Simulation summary

With HSE06, we obtain for Cl occupying the oxygen site in underdense a-InGaZnO₄ (ρ = 4.75 g cm⁻³) (Fermi level at the conduction band minimum, against ½Cl2 and ½O2) (remark: a learned potential made the glass; not checked against measurements; some of its traps are shallow in r2SCAN, and may ionise in a larger cell) a standard deviation over sites of the formation energy (charge -1) of 0.50 eV.